Task: estimate the DFT (PBEsol) result for the (100) facet of PdCo2 (space group Immm) (3.9 Å film).
Answer: magnetization M 1.41 μB per atom

Q: What does DFT-LDA give for the (110) facet of CoFe3B2 (space group Fmm2) (3.6 Å film)?
A: The magnetization M is 1.24 μB per atom.

Q: What does BLYP give for a (001) surface slab of NiCoFe (about 12 Å thick (on the ordered crystal's own axes))?
A: The magnetization M is 1.69 μB per atom.

Task: estimate the DFT-LDA result for a (11-20) surface slab of PtCo (about 8 Å thick ({110} on the underlying cubic axes), with Fe for the outermost Co).
Answer: magnetization M 1.29 μB per atom

Q: What does DFT (PBE) give for a 2D sheet of CrTa3Te7Se?
A: The magnetization M is 0.11 μB per atom.

Task: estimate the revPBE result for the (001) facet of FeB (space group Pnma) (4.0 Å film).
Answer: magnetization M 0.98 μB per atom

Q: What does DFT (PBE) give for Pt3Ni2La (space group Cmmm)?
A: The magnetization M is 0.13 μB per atom.

Q: What does DFT (PBE) give for the (101) surface of MnSn2 (space group I4/mcm) (8.2 Å film)?
A: The magnetization M is 0.83 μB per atom.

Q: What does DFT (PBEsol) give for the (100) facet of MnTaSi4 (space group C2/m) (3.9 Å film)?
A: The magnetization M is 0.36 μB per atom.

Task: estimate the optB88-vdW result for Fe2CoNi (space group Pmma).
Answer: magnetization M 1.72 μB per atom

Q: What does DFT (PBEsol) give for the (100) facet of SnRh2V (space group I4/mmm) (4.0 Å film)?
A: The magnetization M is 0.00 μB per atom.

Q: What does vdW-DF-cx give for the (010) facet of CuAgCo2 (space group Cm) (3.9 Å film)?
A: The magnetization M is 0.89 μB per atom.

Task: estimate the TPSS result for Mn3Mg2O8 (space group C2/m).
Answer: magnetization M 0.69 μB per atom

Q: What does DFT (PBE) give for the (110) facet of VCrO4 (space group I4_1md) (4.6 Å film)?
A: The magnetization M is 0.50 μB per atom.

Task: estimate the DFT-LDA result for WReS3Se (space group P3m1).
Answer: magnetization M 0.00 μB per atom

Task: estimate the DFT (PBEsol) result for the (001) surface of MnSe (space group Fm-3m) (7.9 Å film) (remark: not the ground state).
Answer: magnetization M 2.32 μB per atom

Task: estimate the DFT (PBEsol) result for the (110) facet of L10 PtFe (7.6 Å film).
Answer: magnetization M 1.68 μB per atom

Q: What does DFT-LDA give for Pt3CrSe8 (space group P2/m)?
A: The magnetization M is 0.22 μB per atom.

Task: estimate the DFT (PBE) result for CoAl (space group R-3m).
Answer: magnetization M 0.32 μB per atom

Task: estimate the DFT-LDA result for a (11-20) film of Ni (about 8 Å thick, with Co for the outermost Ni).
Answer: magnetization M 1.03 μB per atom

Task: estimate the DFT-LDA result for Ga6MnLa2 (space group Fm-3m).
Answer: magnetization M 0.25 μB per atom

Q: What does LDA (VWN) give for Co3Ti3Si2Ge (space group P-6)?
A: The magnetization M is 0.00 μB per atom.

Q: What does rev-vdW-DF2 give for a 2D sheet of Cr2Se2Te (space group R3m) (3 layers)?
A: The magnetization M is 1.20 μB per atom.

Q: What does DFT (PBEsol) give for the (110) facet of AuIrMn2 (space group P4/mmm) (7.9 Å film) (remark: not the ground state)?
A: The magnetization M is 1.94 μB per atom.